At the RPBE ΔSCF on r2SCAN+rVV10 geometries level, a surface Ti atom (bonded to 10 Si; 2.1 Å below the surface's top heavy atom; one of 4 alike) of clean C54-TiSi2(001) (remark: its lab check passed, but had no case like this; the thin slab distorts; the surface is metastable, as it has a lower form) shows a Ti 2p3/2 core-level shift with respect to the substrate line of 0.30 eV.